Crystal & System & Method & Remark & Result \\
\hline
tetragonal YSi$_{2}$(101) deposited on Bi$_{2}$O$_{3}$(10$\bar{1}$) & - & r2SCAN+rVV10 & this method failed a lab check: work of separation & work of separation 1.20 J/m² \\
a-Sc$_{0.7}$Si$_{0.3}$O$_{1.65}$/GaN heterojunction & - & dielectric-dependent PBE0 & a learned potential made the glass & calculated insulator gap 6.839 eV \\
Rh(001) on N-ended Ta2N(0001) (ε-Fe2N structure) & - & r2SCAN+rVV10 & - & spacing 1.55 Å \\
interface of AlGaSb (Al content 87.5%) with InAlSb (In content 31.25%), coherently strained to (001)-oriented InAs$_{0.6875}$Sb$_{0.3125}$ & - & HSE06+SOC & - & electron barrier from the first layer into the second 0.087 eV; hole barrier from the first layer into the second -0.096 eV; calculated first layer's gap 1.348 eV; calculated second layer's gap 1.339 eV \\
Sr$_{2}$Si(001)/La$_{2}$O$_{2}$S(01$\bar{1}$1) heterojunction & - & r2SCAN+rVV10 with HSE06 band edges & - & valence offset (film less substrate) 2.78 eV; conduction offset (film less substrate) -0.51 eV \\
ScAs(100)/LaSeF(10$\bar{1}$0) interface & - & r2SCAN+rVV10 with HSE06 band edges & this method failed a lab check: a barrier's change between two metals on one substrate & electron barrier 0.67 eV; hole barrier 1.78 eV \\
InAs(110) with a RhSi overlayer & - & r2SCAN & - & interface energy 1.21 J/m² \\
Sn_Ge or Sn_Si at the Ge/Si(110) interface & 1.59×10¹⁴ atoms/cm² & r2SCAN & - & energy relative to the main interface site (in place of Si, in the interior of Si) 0.00 eV; energy relative to the main interface site (in place of Si, in the fifth atomic layer of Si) 0.00 eV; energy relative to the main interface site (in place of Si, in the third atomic layer of Si) 0.00 eV; energy relative to the main interface site (in place of Si, in the second atomic layer of Si) 0.02 eV; energy relative to the main interface site (in place of Si, in the first atomic layer of Si) 0.02 eV; energy relative to the main interface site (in place of Ge, in the first atomic layer of Ge) 0.01 eV \\